AuMo4GeC2 in P-6m2; rMS-RPBEl; density of electronic states g(E) within roughly 0.2 eV on either side of the Fermi level 0.561 states/eV per atom
wurtz-kesterite SnZnLi2S4; r2SCAN; formation energy from the elements -1.07 eV/atom